SrCu₃Au₂ (P6/mmm, #191) by r²SCAN → Im ε_inter at ħω = 3 eV 7.3, Im ε_inter at ħω = 5 eV 3.9
YAuSnSe₃ (Pnma, #62) by r2SCAN+rVV10 → hole effective mass along a 0.27 m₀, m*h,b 0.69 m₀, c-axis hole effective mass 0.70 m₀
VIr₂Zn₂ (Cmmm, #65) by r²SCAN → d ln μ/d ln V of the magnetic moment μ 1.67, K 170 GPa
CuCoSe₄ (P2₁/c, #14) by r²SCAN → elastic constant C44 48.1 GPa, elastic constant C55 44.9 GPa, elastic constant C66 45.7 GPa, elastic constant C15 4.7 GPa, elastic constant C25 -0.1 GPa, elastic constant C35 1.5 GPa
FrBiO₂ (C2/c, #15) by r2SCAN+rVV10 shifted to the HSE06 gap → photon energy at which the direct absorption coefficient reaches 1 μm⁻¹ 3.53 eV, computed offset of the absorption onset above the band gap 0.11 eV, photon energy at which the direct absorption coefficient reaches 10 μm⁻¹ 4.14 eV, linear absorption coefficient (direct transitions, 589 nm) 0.00 per μm, theoretical maximum power conversion efficiency of a 0.5 μm thick solar cell from direct absorption 0.9 %
ScCu₄Ga₂ (R3̄m, #166) by r²SCAN → reflectance at 450 nm 45 %, reflectance at 550 nm 58 %, reflectance at 633 nm 74 %, reflectance at 650 nm 76 %
HfZnGaAl (Pmmm, #47) by r²SCAN → N(EF) with SOC 0.23 per eV per atom
C13H10O5 (P-1) by HSE06 → computed E_gap 3.85 eV
Y₂Ni₃B₆ (Cmmm, #65) by r²SCAN → shear modulus of elasticity 147 GPa, Young's modulus (Y) 353 GPa, lateral contraction ratio ν 0.20, mass density 6.03 g cm⁻³, K 195 GPa, universal anisotropy factor AU 0.06
Ag₆Au₅Zn (Immm, #71) by r²SCAN → worst-axis resistivity scaling figure of merit ρ0 × λ 11.5 ×10⁻¹⁶ Ω m²
ZnTi(BO3)2 (P21/c) by r²SCAN → electron effective mass me* at 3° from c 6.1 m₀, electron m* (∥ b) 9.5 m₀, mn* at 3° to the bc-plane normal 19 m₀
Ca2Pd6Sb (C2/m) by r²SCAN → elastic constant C46 -6.2 GPa
Na3Ag3P2 (R-3m) by r²SCAN → V/N 22.2 Å³ per atom
Mg₁₇PtAl₁₁ (Cm, #8) by r²SCAN → closest Pt–Al contact distance 2.53 Å, smallest aluminum–aluminum separation d_min 2.65 Å, closest Mg–Pt contact distance 2.78 Å, closest Mg–Al contact distance 2.86 Å, smallest magnesium–magnesium separation d_min 2.96 Å
BaZnAs (C2/m, #12) by HSE06 → computed E_gap 0.11 eV
Sr₃Ir₂Sn₄ (C2/m, #12) by r²SCAN → V/N 27.2 Å³ per atom
C18H26N4NiO4 (P-1) by r2SCAN+rVV10 → C 2p orbital occupancy per atom 2.8, mean energy of the filled carbon 2p states measured from the valence band edge -5.86 eV, O 2p orbital occupancy per atom 4.7, mean energy of the filled oxygen 2p states measured from the valence band edge -4.11 eV
Y2HfPt9 (P4/mmm) by r²SCAN → reflectance at 450 nm 63 %, reflectance at 550 nm 60 %, reflectance at 633 nm 55 %, reflectance at 650 nm 54 %
Na₃PmTb₂Se₆ (C2/m, #12) by r2SCAN+rVV10 shifted to the HSE06 gap (remark: 4f levels left out) → photon energy at which the direct absorption coefficient reaches 1 μm⁻¹ 3.44 eV, computed offset of the absorption onset above the band gap 0.87 eV, photon energy at which the direct absorption coefficient reaches 10 μm⁻¹ 3.51 eV, linear absorption coefficient (direct transitions, 589 nm) 0.00 per μm, theoretical maximum power conversion efficiency of a 0.5 μm thick solar cell from direct absorption 1.2 %
Mg₂PdIn (P6₃/mmc, #194) by r²SCAN → spectral width of the hyperbolic regime 0.00 eV, ⟨ε2^inter⟩ (800–2500 nm) 14
ScHfIn₂ (P4/mmm, #123) by r²SCAN (remark: metallic, and in good metals electrons carry most of the heat) → Pugh's ratio B/G 1.64, speed of sound (longitudinal) 4.29 km/s, shear sound velocity 2.49 km/s, vm 2.76 km/s, Debye temperature (ΘD) 294 K, minimum lattice thermal conductivity κ_min 0.66 W/m·K
GdCuS₂ (P2₁/c, #14) by r2SCAN shifted to the HSE06 gap → computed offset of the absorption onset above the band gap 0.05 eV, photon energy at which the direct absorption coefficient reaches 10 μm⁻¹ 2.75 eV, linear absorption coefficient (direct transitions, 589 nm) 0.00 per μm, theoretical maximum power conversion efficiency of a 0.5 μm thick solar cell from direct absorption 17.1 %
Ba₅Rh₂Zn₅ (C2/m, #12) by r²SCAN → Im ε_inter at ħω = 0.5 eV 52, Im ε_inter at ħω = 0.75 eV 36, Im ε_inter at ħω = 1 eV 28, Im ε_inter at ħω = 1.25 eV 21, Im ε_inter at ħω = 1.5 eV 18, Im ε_inter at ħω = 2 eV 13
LaMgIn₂ (Cmcm, #63) by r²SCAN → lanthanum electric field gradient (Vzz) 6.78 ×10²¹ V/m², EFG asymmetry parameter η at the La site 0.77, La quadrupolar coupling magnitude 33.8 MHz, highest ν_NQR(La) 6.79 MHz, magnesium electric field gradient (Vzz) -0.24 ×10²¹ V/m², EFG asymmetry parameter η at the Mg site 0.86